Crystal	Space group	Case	Functional	Result
NaNbO₂	P6₃/mmc	temperature: 300	HSE06	lattice thermal conductivity along c at 300 K by the Boltzmann equation in HSE06 8.41 W/(m K)
RaSc₂O₄	C2/c	-	r²SCAN	computed band gap 4.30 eV
Zn₄SiO₆	P2₁	-	r²SCAN, of the electrons alone, at long wavelengths	birefringence 0.030; refractive index 1.832
Lu₂AsTe	P6₃/mmc	-	r²SCAN+rVV10	net magnetic moment 0.00 μB per atom
Y3AlC3	Pnma	-	r²SCAN	formation energy -0.42 eV per atom
Ba2GeS4	Pnma	-	r²SCAN	shear modulus 12 GPa; Young's modulus 32 GPa
Ta₂W₃Si₁₀	C2/m	-	r²SCAN	density 9.59 g/cm³; energy above competing phases 57 meV/atom; cohesive energy 6.08 eV/atom; states at Fermi level 0.24 per eV per atom
HgCdTe2	R3m	-	r²SCAN	lattice thermal conductivity along c at 300 K by the Boltzmann equation in r2SCAN 1.25 W/(m K)